Crystal; System; Theory; Remark; XPS chemical shift ΔE_b of the O 1s level relative to its mean in the defect-free film [eV]
amorphous In-Ga-Zn-O (In:Ga:Zn = 5:1:6); "O atom (of a hydroxyl; neighbours Zn at 2.07 Å (which has 4 O), Zn at 2.11 Å (4 O), In at 2.23 Å (5 O); H at 0.992 Å; 0.99 Å from the defect) at interstitial H (charge -1; as a hydroxyl; nearest metals Zn at 2.1 Å, In at 2.4 Å, Zn at 2.5 Å, Zn at 2.6 Å and Zn at 2.9 Å)"; LAK ΔSCF on r2SCAN geometries; "a learned potential made the glass; the structure isn't a minimum in HSE06; it may ionize in a larger cell; metals trap two of the electrons, and in HSE06 such forms are almost never as stable as charge +1; includes a lasting rearrangement of the glass; without the cell's charged background, about 0.2 eV higher per unit of positive charge"; 1.95